[r²SCAN shifted to the HSE06 gap] Na2BrCl (#166): refractive index at long wavelengths = 1.64, electronic permittivity = 2.68, refractive index at 589 nm = 1.66, birefringence at long wavelengths = 0.000, birefringence at 589 nm = 0.000, Abbe number = 41
[r²SCAN shifted to the HSE06 gap with spin–orbit coupling] K2Pb2S3 (#199): refractive index at long wavelengths = 2.60, electronic permittivity = 6.77, refractive index at 589 nm = 3.12, onset of direct absorption at 1 per μm = 1.63 eV, calculated onset above band gap = 0.10 eV, onset of direct absorption at 10 per μm = 2.13 eV